DFT results

PBEsol ΔSCF on HSE06 geometries gives a Si atom (bonded to 4 Si at 2.43 to 2.51 Å; 1.8 Å from the defect's centre; 3.4 Å into the Si from the interface) at a Si vacancy with added H (charge 0; spin moment 1 μB; 3.0 Å into the Si from the interface) in a stack of (001)Si/SiO₂ structure (model no. 3) (remark: atoms' shifts narrowly missed their lab check; one small model of the interface; atoms move off their sites; the frozen core made Si's shifts 12% too large in test molecules) an initial-state part of the Si 2p shift (relative to the mean line inside the Si without the defect) of 0.38 eV and a final-state (screening) part of the Si 2p shift (relative to the mean line inside the Si without the defect) of -0.21 eV.